crystal, system, theory, remark, bulk energy of the parent phase with respect to monoclinic P21/c bulk [meV per cation]
unsupported 4-cation-layer ZrO2 (110) slab cleaved from the centrosymmetric orthorhombic Pbcn phase, "Miller indices referred to a 5.0 × 5.6 × 5.2 Å cell, 3 H2O adsorbed per 39 Å² surface cell on each side", r²SCAN on r²SCAN+rVV10 geometries, not checked against measurements, 125.9
unsupported (001) nanosheet comprising 6 cationic layers of orthorhombic Pca21-Hf0.5Zr0.5O2, "polar axis along c, alternating Hf/Zr layers, uptake of 1 HCl per 26 Å² on each face, face polarity labels taken from the as-cut slab", LDA on r²SCAN+rVV10 geometries, not checked against measurements, 43.9
a free-standing (111) film of 5 cation layers cut from cubic (Fm-3m) HfO2, "in-plane lattice relaxed, with areas as cut, bare, held to its symmetry", r²SCAN on r²SCAN+rVV10 geometries, not checked against measurements, 233.2